1. (001) Al2Si2O7 surface [C2/c], d_slab = 8.8 Å: SevenNet-0 (machine-learned potential) surface energy σ 1.30 J m⁻²
2. (100) V2RuCoGe2 surface [Pmn21], d_slab = 9.4 Å: r²SCAN surface energy σ 1.86 J m⁻²